First-principles data

* MoO2Br2* + Si* → MoO2Br* + SiBr* on Mo(111): harmonic transition-state theory on optB88-vdW//rev-vdW-DF2 (remark: the same calculation in rev-vdW-DF2 missed its lab check on barriers; a reactant or product has no intact minimum) log10 k_fwd (s⁻¹ per site, unit coverages) at 200 °C 2.5, log10 k_fwd (s⁻¹ per site, unit coverages) at 300 °C 4.2, log10 k_fwd (s⁻¹ per site, unit coverages) at 400 °C 5.4
* Cl-doped asymmetric (10 -6 -4 1)/(8 -6 -2 -9) grain boundary (70°) in hcp Ru, lowest arrangement found, 7.94 solute atoms per nm²: PBEsol (remark: not checked against measurements; the solute changed the boundary's structure; a lower structure may exist) segregation energy per solute, mean, from its most favourable site in bulk Ru (negative if bound) -3.71 eV
* H3O⁺-assisted cleavage of the Si–N bond of Si(NH2)3-N(SiH3)2 (a Si3N4 model cluster) by H3PO4 in water, extra explicit H2O: 3, etchant: 1 mol/L, preassociated, mechanism: associative: ωB97M-V/SMD//B3LYP-D4 (remark: this method missed its lab check; probably overstates the barrier, as another protonated group would leave first; ωB97M-V's Si-N barriers are far below those from measured etch rates) in vacuo electronic energy contribution to the free energy of activation at 25 °C 111.7 kJ mol⁻¹, continuum solvation correction ΔΔG_solv to the free-energy barrier at 25 °C -53.9 kJ mol⁻¹, vibrational zero-point term in the activation Gibbs energy at T = 25 °C -5.0 kJ mol⁻¹, thermal enthalpy term in the activation free energy at 25 °C -5.4 kJ mol⁻¹, −TΔS‡ at 25 °C 11.0 kJ mol⁻¹
* bond scission in a free Rh(C2H4)(CO) molecule to form Rh(CO) and C2H4: r2SCAN-D4//ωB97X-D3(BJ) (remark: not checked against measurements) D_0 1.62 eV
* polar orthorhombic ZrO2 (space group 29) with cation-site Al at 6.25% and compensating O vacancies on 1.56% of the O sublattice, film constrained in plane to the (111) net of the polar phase, biaxially strained by +2%, own lowest-energy orientation, alloy modeled by one Zr30Al2O63 SQS: HSE06 on r2SCAN+rVV10 geometries (remark: not checked against measurements; the polar phase is strongly distorted; the best-oriented polar phase is strongly distorted) highest occupied energy level vs. that of the ferroelectric Pca2_1 film, aligned on the anions 0.00 eV, CBM relative to the polar Pca21 film's CBM, anion-aligned 0.00 eV
* a-In-Zn-O (cation ratio In:Zn = 2:1), O atom (bonded to 3 In and 2 Zn; 3.05 Å from the defect) at an O vacancy (charge 0; the missing O was bonded to 3 In; nearest metals In at 1.6 Å, In at 2.0 Å, In at 2.3 Å, In at 3.6 Å and In at 3.6 Å): r2SCAN (remark: not checked against measurements; a learned potential made the glass; it may ionize in a larger cell; with the core hole its sign may differ) O 1s binding energy shift without final-state effects, relative to the O average in the defect-free film -0.11 eV, O 1s binding energy shift in the initial-state approximation, relative to the same atom without the defect 0.14 eV
* Ba-substituted perovskite SrTiO3 (1 Ba on Sr sites per 4 formula units), stress-free, space group Pm, pseudocubic axes a ≤ b ≤ c: PBEsol on r2SCAN+rVV10 geometries (remark: not checked against measurements; a lower form of the perovskite cell exists) average BEC of Ti along a 7.09 e, site-averaged b-axis Born effective charge of titanium 6.88 e, average c-axis Born charge of titanium 6.88 e, average BEC of O along a -3.23 e, site-averaged b-axis Born effective charge of oxygen -3.17 e, average c-axis Born charge of oxygen -3.17 e
* amorphous Al2O3 with 7.2 OH per nm², reaction O-[C4H12NSi]* + AlMe2(OiPr) → O-AlMe(OiPr)* + [C4H12NSi]Me (AlMe2(OiPr) = isopropoxodimethylaluminium) at a full inhibitor layer of bis(dimethylamino)dimethylsilane (bound by SiMe2(NMe2)2 + H* → SiC4H12N* + C2H7N; 1.8 per nm²), less one molecule per cell,, 1.11 nm² cell: rev-vdW-DF2//r2SCAN+rVV10 (remark: not checked against measurements; one patch of a glass that a learned potential made; other bonds change too; the slab has a lower form) ΔE_r for forming the adsorbed products from the non-interacting reactants -1.70 eV, ΔE, separated reactants → separated products -0.75 eV
* splitting of chemisorbed AlHCl into adsorbed AlCl and a hydrogen adatom on Al-terminated θ-CuAl2(001): rev-vdW-DF2 Al-H bond length in the transition state (breaking bond) 3.89 Å, ν_imag of the transition state (magnitude, slab frozen) 18 cm-1, net adsorbate charge at the transition state from Bader analysis -0.77 e, ZPE(TS) − ZPE(reactant state) -0.04 eV
* gas-phase ion-pair formation e⁻ + CMe4 → CH2tBu⁺ (rearranged) + H⁻ + e⁻, parent molecule: neopentane: r2SCAN-D4//ωB97X-D3(BJ) (remark: not checked against measurements) thermochemical onset at 0 K 9.92 eV
* gaseous RuO2Br2⁺, doublet, cation of: dibromodioxoruthenium: ωB97X-D3(BJ) stockholder (Hirshfeld) charge on Ru 0.88 e, per-atom O Hirshfeld charge -0.11 e, per-atom Br Hirshfeld charge 0.17 e, Ru Hirshfeld spin population 0.48, integrated spin density on each O atom (Hirshfeld partitioning) 0.07, integrated spin density on each Br atom (Hirshfeld partitioning) 0.19
* tetragonal (P42/nmc) HfO2 co-doped with Gd on 6.25% and Sc on 6.25% of the cation sites, with compensating vacancies on 3.12% of the O sites, no applied stress, one SQS realization with cell contents Hf28Gd2Sc2O62: HSE06 (remark: not checked against measurements; the tetragonal cell is distorted, and is tetragonal only on average) direction-averaged optical permittivity 4.36
* Langmuir–Hinshelwood step RhCl(PF3)2* + Si* → Rh(PF3)2* + SiCl* on the (111) surface of Rh precovered with 10.2 Si per nm², supercell area of 1.57 nm²: harmonic transition-state theory on rev-vdW-DF2 (remark: this method missed its lab check on clean surfaces' barriers; an adsorbed state may be short-lived; it may split as it lands; the surface itself rearranges; the barrier may be too low, as DFT didn't follow the whole path; may be too fast, as any rise to the separated fragments isn't counted) log10 k_fwd (s⁻¹ per site, unit coverages) at 200 °C 8.0, log10 k_fwd (s⁻¹ per site, unit coverages) at 300 °C 8.8, log10 k_fwd (s⁻¹ per site, unit coverages) at 400 °C 9.4
* InGaZnO4 (indium gallium zinc oxide) (P2/m, monoclinic), Ga–vacancy complex (Ga_Zn–V_Zn), Ga and Zn ordered in rows, charge 0, spin 1/2, about Cs symmetry, nucleus: O with 3 In at 2.22 Å, with the most spin: r2SCAN on HSE06 geometries (remark: this charge is never the stable one; in a test radical the isotropic part was over 25% off the all-electron value) ¹⁷O hyperfine coupling (A_xx + A_yy + A_zz)/3 -84.4 MHz, ¹⁷O axial hyperfine parameter b with A∥ = a + 2b -104 MHz
* short-circuited Pt/PbTiO3/Pt heterostructure (tetragonal P4mm film, all layers (001)-oriented), 21 cation planes thick, ending in PbO, fcc Pt strained to fit the film, abrupt single-domain model, planes counted from the interface that the polarization points away from: r2SCAN+rVV10 (remark: not checked against measurements) electronic density of states D(E_F) in cation layer 13 2e-07 per eV per cation, electronic density of states D(E_F) in cation layer 14 1.3e-06 per eV per cation, electronic density of states D(E_F) in cation layer 15 2.6e-06 per eV per cation, electronic density of states D(E_F) in cation layer 16 2.3e-05 per eV per cation, electronic density of states D(E_F) in cation layer 17 4.3e-05 per eV per cation, electronic density of states D(E_F) in cation layer 18 0.00050 per eV per cation
* atomic O adsorbed on bare zinc-blende ZnS(110), coverage of 0.82 nm⁻²: r2SCAN+rVV10 (remark: a bond of the surface opens) total Bader charge summed over the adsorbate atoms, net of nuclear charge -1.19 e, ΔE_vac on adsorption 0.20 eV, absolute net spin population of the adsorbate from Hirshfeld analysis 0.00 μB
* diamond-cubic Ge (Fd-3m), F on Ge's site, with the pure elements as reservoirs: r2SCAN with HSE06 band edges (remark: an unsure finite-size correction; not checked against measurements) formation energy for E_F in the middle of the band gap -0.27 eV, energetically most favorable charge state, Fermi level halfway between VBM and CBM 0.00 e
* 3C-SiC, Zn dopant on a Si site, charge state 0, 2 unpaired spins, defect concentration 1e20 cm⁻³: PBEsol (partly with r2SCAN force constants) + T-matrix and Boltzmann transport (remark: the same calculation in r2SCAN missed its lab check; leaves out scattering by the defect's spin or reorientation; rough, as its spin state depends on the k-points) mean inverse phonon lifetime at 2 THz from the defect mass difference alone 0.15 ns⁻¹, mean inverse phonon lifetime at 3 THz from the defect mass difference alone 0.97 ns⁻¹, mean inverse phonon lifetime at 4 THz from the defect mass difference alone 4.5 ns⁻¹, mean inverse phonon lifetime at 6 THz from the defect mass difference alone 77 ns⁻¹, mean inverse phonon lifetime at 8 THz from the defect mass difference alone 95 ns⁻¹, mean inverse phonon lifetime at 12 THz from the defect mass difference alone 45 ns⁻¹
* α-cristobalite SiO2(101) with 4.9 single silanols per nm², reaction O-H* + HfCl4 → O-HfCl3* + HCl, 1.63 nm² cell, gas at 10 Pa: transition-state theory on HSE06-D3(BJ)//r2SCAN+rVV10 (remark: r2SCAN+rVV10 missed its lab check on sticking probabilities; a higher saddle may lie on the way) Arrhenius activation energy at 250 °C, relative to the adsorbed state 0.21 eV, log10 of the rate constant from the adsorbed state in s⁻¹ at 250 °C 10.9, log10 of the rate constant of the reverse reaction in s⁻¹ at 250 °C 12.2, base-10 logarithm of the reactive sticking coefficient, 250 °C 0.0
* GaSb (gallium antimonide), H dopant on a Sb site, -2 charge state, H relaxes to an interstitial-like position next to the vacated site: r2SCAN (remark: rough, as an atom is too loosely held to be harmonic) H–Ga stretching force constant for the nearest Ga among the neighbors of H and of its initial site 5.0 eV/Å², spring constant for stretching between hydrogen and the 2nd closest gallium atom adjacent to it or to its initial position 4.3 eV/Å², H–Sb stretching force constant for the 2 nearest Sb atoms among the neighbors of H and of its initial site 0.5 eV/Å², H–Ga bond-stretching force constant (3rd to 4th closest Ga atoms among the neighbours of H and of its original site) 0.0 eV/Å²
* 2H-WSe2, Na dopant on a W site: DD-RSH-CAM ZPL (h⁺ capture at q = -2) 0.92 eV, Franck-Condon shift d_FC for capture of a hole by a center of charge -2 0.07 eV, peak photon energy emitted if hole capture by the -2 charge state is radiative 0.85 eV, emission bandwidth at 300 K for hole capture by a center of charge -2 0.14 eV
* single Ru atom on suspended 1H-MoS2 monolayer with three S-column vacancies surrounding a single ring: r2SCAN+rVV10 (remark: not checked against measurements; assumes that the spin changes freely; leaving the opening costs more) permeation barrier across the sheet, referenced to the landing site 1.14 eV
* isolated neutral Mg–Co diatomic system, lowest state found, referenced to the free atoms: scalar-relativistic ωB97M-V (remark: not checked against measurements) two-body interaction energy at 1.6 Å separation 5.080 eV, two-body interaction energy at 1.8 Å separation 2.328 eV, two-body interaction energy at 2 Å separation 0.899 eV, two-body interaction energy at 2.2 Å separation 0.213 eV
* wurtzite AlN alloyed with Zn and Zr at 8.33% and 8.33% of the cation sites, respectively, (0001) film, in-plane biaxial strain -2%, a single quasi-random Al40Zn4Zr4N48 configuration: r2SCAN (remark: not checked against measurements) lattice constant a 3.105 Å, lattice parameter c 5.089 Å
* gas-phase reaction NHF2 → NF2 + H: PBE0-D3(BJ) (remark: not checked against measurements) bond-breaking enthalpy at 298 K 290.3 kJ mol⁻¹, entropy change of the reaction at 298 K and 1 bar 112 J/(mol K)
* gas-phase reaction Zn(SiCl3)Cl → ZnCl + SiCl3: r2SCAN-D4//PBE0-D3(BJ) bond-breaking enthalpy at 298 K 277.0 kJ mol⁻¹
* solid Al2(OSiMe3)2Cl4, molecular crystal, space group P21/c, 2 formula units per primitive cell: r2SCAN-D4//rev-vdW-DF2 (remark: the same calculation in rev-vdW-DF2 missed its lab check on differences between like compounds; melting and decomposition are ignored; this method overstates metal-organics' vapor pressures, on average over tenfold) log10 of the vapor pressure in Pa at 25 °C 1.0, log10 of the vapor pressure in Pa at 50 °C 2.3, log10 of the vapor pressure in Pa at 100 °C 4.3, log10 of the vapor pressure in Pa at 150 °C 5.8, solid–vapour equilibrium temperature at 1 Torr 319 K
* isolated neutral Ga–Rh diatomic system, lowest state found, referenced to the free atoms: scalar-relativistic CCSD(T) (remark: not checked against measurements) two-body interaction energy at 0.8 Å separation 374.4 eV, two-body interaction energy at 0.9 Å separation 233.5 eV, two-body interaction energy at 1 Å separation 147.3 eV, two-body interaction energy at 1.1 Å separation 92.93 eV, two-body interaction energy at 1.2 Å separation 57.74 eV, two-body interaction energy at 1.3 Å separation 34.94 eV
* reaction Ni(tmeda)Cl2* + SiH3* → Ni(tmeda)Cl* + SiH3Cl* on Ni-terminated δ-Ni2Si(100) (axes b < a < c), tmeda: tetramethylethylenediamine: rev-vdW-DF2 (remark: this method missed its lab check) activation energy relative to the separately adsorbed reactants 1.30 eV
* isolated neutral Pd–Pt diatomic system, lowest state found, referenced to the free atoms: scalar-relativistic MP2 (remark: not checked against measurements; lacks spin-orbit coupling, which matters here) two-body interaction energy at 1.1 Å separation 166.1 eV, two-body interaction energy at 1.2 Å separation 105.4 eV, two-body interaction energy at 1.3 Å separation 66.55 eV, two-body interaction energy at 1.4 Å separation 41.52 eV, two-body interaction energy at 1.5 Å separation 25.31 eV, two-body interaction energy at 1.6 Å separation 14.65 eV
* reaction chd* → cyclo[CH2CHCHCHCHCH]* + H* on Si-terminated TiSi(210) (axes b < c < a), chd: 1,3-cyclohexadiene: harmonic transition-state theory on RPBE//rev-vdW-DF2 (remark: the reactant is unbound in this method, so this means little) log10 k_f(200 °C) in s⁻¹ 5.9, log10 k_f(300 °C) in s⁻¹ 7.0, log10 k_f(400 °C) in s⁻¹ 7.9
* one Sn atom on free-standing pristine monolayer 1H-NbS2: RPBE on rev-vdW-DF2 geometries (remark: not checked against measurements) permeation barrier across the sheet, referenced to the landing site 5.39 eV